crystal	symmetry	system	method	remark	result
tetragonal AgMg2AlTe4	I-42m, tetragonal	silver-site vacancy (V_Ag), in the growth regime where the defect forms most readily	r²SCAN+rVV10 with HSE06 band edges	further charges may be stable	formation energy (E_F = E_g/2) 0.08 eV
trigonal Ge2Sb2Se5 (01-13) surface	P-3m1, trigonal	GeSbSe2-terminated, with Se beneath, from the bulk band edges	HSE06	-	conduction band minimum below the vacuum level 4.0 eV
L12 NiPt3	Pm-3m	dilute Y solute	r²SCAN	it replaces Ni; with a chemical potential of -0.31 eV for the replaced atom	impurity solution energy relative to its pure element -3.20 eV
wurtzite AlSb	P63mc	Al and Sb on each other's sites, charge: 0	r²SCAN+rVV10	-	antisite pair formation energy (nearby sites) 2.67 eV
monoclinic Ba2LaAg5S6	C2/m, monoclinic	barium-site yttrium (Y_Ba), in the growth regime where the defect forms most readily	r²SCAN with HSE06 band edges	-	formation energy (E_F = E_g/2) 1.43 eV
monoclinic Sm3IrO7 (12-1) surface	Pm, monoclinic	O-terminated, with O and O beneath, from the bulk band edges	r²SCAN	4f levels left out	conduction band minimum below the vacuum level 5.2 eV
ferroelectric orthorhombic HfO2	-	titanium–vacancy complex (Ti_Hf–V_O)	HSE06	-	transition level ε(2+/+) measured from the VBM 3.38 eV; transition level ε(2+/+) measured down from the CBM 2.70 eV; transition level ε(+/-) measured from the VBM 4.22 eV; transition level ε(+/-) measured down from the CBM 1.87 eV; transition level ε(-/2-) measured from the VBM 5.17 eV; transition level ε(-/2-) measured down from the CBM 0.92 eV
monoclinic CrP2 (20-1) surface	C2/m, monoclinic	P-terminated, with P and Cr beneath	r²SCAN	-	surface formation energy 1.2 J/m²
Ca3Ir4Ge4	I-43m	(110) surface, ending in half a plane of Ca over Ge	r²SCAN	-	E_vac − E_F 3.1 eV
cubic YPtSb	F-43m, cubic	antimony-site tin (Sn_Sb)	HSE06	-	transition level ε(0/-) measured from the VBM 0.01 eV; transition level ε(0/-) measured down from the CBM 0.78 eV
BaInP	Pnma	(001) surface, ending in In over Ba	r²SCAN+rVV10	-	direction-averaged surface stress (tensile positive) 1.4 N/m
monoclinic Sr4BiI5	C2/m, monoclinic	hydrogen in an interstitial position (H_i), in the growth regime where the defect forms most readily	r²SCAN+rVV10 with HSE06 band edges	further charges may be stable	defect formation energy ΔH_D,q (q = +1, E_F = E_V) 0.93 eV; defect formation energy ΔH_D,q (q = -1, E_F = E_V) 2.17 eV
orthorhombic SrEr2S4 (100) surface	Pnma, orthorhombic	Sr-terminated, with S beneath, from the bulk band edges	HSE06	4f levels left out	E_vac − E_VBM 5.2 eV
triclinic Ta6S (01-1) surface	P-1, triclinic	Ta-terminated, with Ta and TaS beneath	r²SCAN	-	outward relaxation of surface Ta atoms relative to the slab center -0.29 Å
Nb2CAs MAX phase	P63/mmc	(0001) surface, ending in half a plane of As over Nb	r²SCAN	-	E_vac − E_F 5.4 eV
rhombohedral CaSc2TiO6	R3, rhombohedral	hydrogen in an interstitial position (H_i)	r²SCAN with HSE06 band edges	-	unpaired electron count at charge +1 0.00; unpaired electron count at charge 0 1; unpaired electron count at charge -1 0.00
β-MgMoO4	C2/m, monoclinic	oxygen-site vacancy (V_O), 8j site at (0.14, 0.36, 0.61)	HSE06	-	transition level ε(2+/+) measured from the VBM 2.86 eV; transition level ε(2+/+) measured down from the CBM 2.34 eV; transition level ε(+/0) measured from the VBM 3.51 eV; transition level ε(+/0) measured down from the CBM 1.68 eV
YRu2Ge2	I4/mmm	(001) surface, ending in Ge over 2 Ru and, on the other side, ending in Y over Ge	r²SCAN	-	mean surface energy γ 1.37 J/m²; average of the principal surface stresses (mean of both faces, tension positive) 0.4 N/m
monoclinic BaTeO3	P21/m, monoclinic	oxygen-site nitrogen (N_O), Wyckoff position 2e (0.85, 0.25, 0.89), at the chemical potential limit most favorable to the defect	r²SCAN with HSE06 band edges	further charges may be stable	defect formation energy ΔH_D,q (q = +3, E_F = E_V) -0.16 eV; defect formation energy ΔH_D,q (q = +2, E_F = E_V) 1.23 eV; defect formation energy ΔH_D,q (q = +1, E_F = E_V) 2.06 eV; defect formation energy ΔH_D,q (q = 0, E_F = E_V) 3.60 eV; defect formation energy ΔH_D,q (q = -1, E_F = E_V) 5.54 eV
monoclinic Cu2ZnSnTeSe3 (20-1) surface	Cm, monoclinic	Se-terminated, with 2 Cu beneath	r²SCAN+rVV10	-	E_vac − E_F 5.4 eV
HgGaSbTe	R3m	(0001) surface, ending in half a plane of Hg over Te	r²SCAN+rVV10	-	E_vac − E_F 4.8 eV
DyFe4Al8	I4/mmm	(101) surface, ending in DyFe2Al2 over Al	r²SCAN	-	E_vac − E_F 3.9 eV
orthorhombic SrHfO3	Pnma, orthorhombic	electron self-trapping	r²SCAN	no self-trapped carrier was found	E_trap 0.00 eV
orthorhombic Ba2AsSe3Br	Pnma, orthorhombic	barium-site neodymium (Nd_Ba), Wyckoff position 4c at (0.16, 0.25, 0.69), growth conditions giving the defect its lowest formation energy	r²SCAN+rVV10 with HSE06 band edges	further charges may be stable	defect formation energy ΔH_D,q (q = +1, E_F = E_V) -0.33 eV; defect formation energy ΔH_D,q (q = -1, E_F = E_V) 3.54 eV
tetragonal PuOF (100) surface	P4/nmm, tetragonal	PuOF-terminated, with PuOF beneath	r²SCAN	-	surface formation energy 0.9 J/m²
alpha-quartz SiO2	P3221	Al on Si's site next to Mg on Si's site	HSE06	the host may rearrange around Al_Si–Mg_Si(+2); the host may rearrange around Mg_Si(+1); a lower state of Mg_Si(+1) may be missing	binding energy E_b for (Al_Si–Mg_Si)^2+ formed from Al_Si^+ + Mg_Si^+ (positive = bound) 1.99 eV
tetragonal HfTi4Bi4 (310) surface	I4/m, tetragonal	Bi-terminated, with Ti, Bi and Ti beneath	r²SCAN	-	sphere-integrated magnetisation of the outermost titanium atoms 0.60 μ_B; sphere-integrated magnetisation of the outermost hafnium atoms 0.29 μ_B
Hf2Pd2InBi	I-42d	(110) surface, ending in Hf2Pd2InBi over Hf2Pd2InBi, from the bulk band edges	r²SCAN	-	conduction band minimum below the vacuum level 4.0 eV
cubic Ir	Fm-3m, cubic	interstitial fluorine diffusion, fcc	r²SCAN	-	energy barrier for three-dimensional migration 1.58 eV
monoclinic NaY(PO4)F (110) surface	C2/m, monoclinic	F-terminated, with O beneath	r²SCAN	-	outward relaxation of surface F atoms relative to the slab center 0.45 Å
orthorhombic InGa2N3	Cmc21, orthorhombic	nitrogen antisite on the gallium site (N_Ga), μ_i fixed by the host's decomposition phases	r²SCAN with HSE06 band edges	-	defect formation energy ΔH_D,q (q = +2, E_F = E_V) 4.22 eV; defect formation energy ΔH_D,q (q = +1, E_F = E_V) 5.44 eV; defect formation energy ΔH_D,q (q = 0, E_F = E_V) 7.38 eV
monoclinic Pb2As3O6Br (001) surface	P21/m, monoclinic	Br-terminated, with As beneath, from the bulk band edges	r²SCAN	-	E_vac − E_VBM 6.4 eV